Computed values

GeSiO4 in C2221, #20, (110) slab, 5.1 Å film by PBE+D3 => ionization energy 8.42 eV
InAlO3 in P63/mmc, Ge substituting for Al, 1 in 6 by AM05 (remark: doubtful: it includes the strain energy of another functional's geometry) => substitutional energy 4.88 eV